Calculated properties

Formula; Symmetry; Theory; Volume [Å³ per atom]
PbHg6Te7; R3m; AM05; 37